First-principles data

The reaction [C6H6N]* + ZrCl4 → Cl* + [C6H6N]ZrCl3* at a full inhibitor layer of aniline (bound by aniline → C6H6N* + ½ H2; 2.7 per nm²) on W(110) (clean surface) (1.48 nm² periodic slab, gas held at 10 Pa) was studied in transition-state theory on rev-vdW-DF2//r2SCAN+rVV10 (remark: not checked against measurements; from a constrained structure, not a true saddle; with estimated vibrations), where its log10[k(250 °C)/s⁻¹] for the adsorbed precursor state reacting equals 12.7.
The reaction Ru(cymene)(chd·H)* + H2 → Ru(chd·H)(H2)* + cymene (with further changes of bonds) on Si(100)-(2×1), with one H on each dimer atom, carrying the product of Si-H* + Ru(cymene)(chd) → Si-Ru(cymene)(chd·H)* (1.18 nm² periodic slab, gas held at 10 Pa) was studied in transition-state theory on ωB97M-V//r2SCAN+rVV10 (remark: not checked against measurements; a lower path may exist; the precursor's own reaction is doubtful; with estimated vibrations), where its log10[k(250 °C)/s⁻¹] for the adsorbed precursor state reacting equals -2.2.
Within transition-state theory on rev-vdW-DF2//r2SCAN+rVV10, the reaction Ru(tmm)(CO)3 → Ru(tmm)(CO)2* + CO* (Ru(tmm)(CO)3 = tricarbonyl(trimethylenemethane)ruthenium) at a full inhibitor layer of 1,3-diisopropylimidazol-2-ylidene (bound by IiPr → C9H15N2* + ½ H2; 1.9 per nm²), less one molecule per cell, on Ru(0001) (clean surface) (1.57 nm² periodic slab, gas held at 10 Pa) (remark: not checked against measurements; a higher saddle may lie on the way; with estimated vibrations) is found to have a log10[k(250 °C)/s⁻¹] for the adsorbed precursor state reacting of 12.1.
Within transition-state theory on HSE06-D3(BJ)//r2SCAN+rVV10, the reaction [C2F3O2]* + HfCp(NMe2)3 → NMe2* + [C2F3O2]Hf(C5H5)(NMe2)2 (HfCp(NMe2)3 = (cyclopentadienyl)tris(dimethylamido)hafnium) at a full inhibitor layer of CF3COOH (bound by CF3COOH + OH* → C2O2F3* + H2O; 3.4 per nm²), less one molecule per cell, on a-SiO₂ with a surface OH coverage of 4.1 per nm² (1.45 nm² periodic slab, gas held at 10 Pa) (remark: not checked against measurements; one patch of a glass that a learned potential made; the slab has a lower form; with estimated vibrations) is found to have a log10[k(250 °C)/s⁻¹] for the adsorbed precursor state reacting of -5.6.
Within transition-state theory on ωB97M-V//r2SCAN+rVV10, the reaction Mo(PhEt)(PhEt·H)* + H2 → Mo(PhEt·H)(H2)* + PhEt (with the co-reactant's H-H bond parted) on β-Si3N4(0001) with 6.0 OH and 6.0 NH per nm², carrying the product of O-H* + Mo(PhEt)2 → O-Mo(PhEt)(PhEt·H)* (1.50 nm² periodic slab, gas held at 10 Pa) (remark: not checked against measurements; a lower path may exist; from a constrained structure, not a true saddle; the products lie above the transition state; the reference surface relaxed to a lower form; the slab has a lower form; the surface rearranged as it relaxed; with estimated vibrations) is found to have a log10[k(250 °C)/s⁻¹] for the adsorbed precursor state reacting of 0.4.
The reaction [C2H5O]* + HfCl4 → Cl* + [C2H5O]HfCl3 at a full inhibitor layer of ethanol (bound by EtOH → C2H5O* + ½ H2; 7.8 per nm²) on bare TaN(100) (cubic, distorted) (1.54 nm² periodic slab, gas held at 10 Pa) was studied in transition-state theory on optB88-vdW//r2SCAN+rVV10 (remark: not checked against measurements; a structure isn't fully relaxed; from a constrained structure, not a true saddle; its electronic state is in doubt; the ideal slab's distortion is peculiar to this cell; with estimated vibrations), where its log10[k(250 °C)/s⁻¹] for the adsorbed precursor state reacting equals -35.6.
Within transition-state theory on rev-vdW-DF2//r2SCAN+rVV10, the reaction [C3H4F3S]* + MoO2Cl2 → Cl* + [C3H4F3S]MoO2Cl at a full inhibitor layer of CF3C2H4SH (bound by CF3C2H4SH → C3H4SF3* + ½ H2; 5.9 per nm²) on Mo(110) (clean surface) (1.54 nm² periodic slab, gas held at 10 Pa) (remark: not checked against measurements; from a constrained structure, not a true saddle; its electronic state is in doubt; the top may be a constrained point on the way into the layer; with estimated vibrations) is found to have a log10[k(400 °C)/s⁻¹] for the adsorbed precursor state reacting of -16.3.
Within transition-state theory on rev-vdW-DF2//r2SCAN+rVV10, the reaction [C4H9S]* + TiCl4 → Cl* + [C4H9S]TiCl3* at a full inhibitor layer of butanethiol (bound by BuSH → C4H9S* + ½ H2; 5.6 per nm²) on clean TiN(100) (1.78 nm² periodic slab, gas held at 10 Pa) (remark: not checked against measurements; a higher saddle may lie on the way; from a constrained structure, not a true saddle; the reference layer relaxed to a lower form; the top may be a constrained point on the way into the layer; the top of the way in, as none of the reaction's own was located; with estimated vibrations) is found to have a log10[k(250 °C)/s⁻¹] for the adsorbed precursor state reacting of -17.2.
Within transition-state theory on optB88-vdW//r2SCAN+rVV10, the reaction Ru(chd)(CO)2* + H2 → RuH(CO)2(chd·H)* (and then RuC8H10O2 leaves to the gas) on non-crystalline Ta₂O₅ (OH coverage 4.7 nm⁻²) carrying the Ru(chd)(CO)₂* fragment of Ru(chd)(CO)₃ → Ru(chd)(CO)₂* + CO (1.27 nm² periodic slab, gas held at 10 Pa) (remark: not checked against measurements; a higher saddle may lie on the way; a lower path may exist; one patch of a glass that a learned potential made; the precursor's own reaction is doubtful; the saddle may be that of another motion; the slab has a lower form) is found to have a log10[k(250 °C)/s⁻¹] for the adsorbed precursor state reacting of 3.6.
Within transition-state theory on optB88-vdW//r2SCAN+rVV10, the reaction MoO2Cl2 → MoO2Cl* + Cl* (opening one of the surface's Si-Ge bonds) on Si0.5Ge0.5(100)-(2×1), with one H on each dimer atom (1.22 nm² cell, gas at 10 Pa) (remark: r2SCAN+rVV10 missed its lab check on sticking probabilities; one random arrangement of the alloy; with estimated vibrations) is found to have a log10[k(250 °C)/s⁻¹] for the adsorbed precursor state reacting of -1.5.
Within transition-state theory on ωB97M-V//r2SCAN+rVV10, the reaction Hf(NMe2)4 → HfC8H24N4(H)* (in which the surface's O-H bond parts, with what it took from the surface in brackets; Hf(NMe2)4 = tetrakis(dimethylamido)hafnium) at a full inhibitor layer of (dimethylamino)dimethyl(3,3,3-trifluoropropyl)silane (bound by SiMe2(C2H4CF3)(NMe2) + H* → SiC5H10F3* + C2H7N; 1.7 per nm²), less one molecule per cell, on a-HfO₂ with a surface OH coverage of 6.7 per nm² (1.19 nm² periodic slab, gas held at 10 Pa) (remark: not checked against measurements; one patch of a glass that a learned potential made; with estimated vibrations) is found to have a log10[k(250 °C)/s⁻¹] for the adsorbed precursor state reacting of 7.3.
The reaction [C5HF6O2]* + HfCl4 → Cl* + [C5HF6O2]HfCl3* at a full inhibitor layer of hexafluoroacetylacetone (enol) (bound by Hhfac → C5HO2F6* + ½ H2; 2.7 per nm²) on bare Cu(111) (1.48 nm² cell, gas at 10 Pa) was studied in transition-state theory on rev-vdW-DF2//r2SCAN+rVV10 (remark: not checked against measurements; a higher saddle may lie on the way; from a constrained structure, not a true saddle; the top may be a constrained point on the way into the layer; with estimated vibrations), where its log10[k(250 °C)/s⁻¹] for the adsorbed precursor state reacting equals 6.5 and its log10 γ (γ = reaction probability per collision) at 250 °C equals -8.1.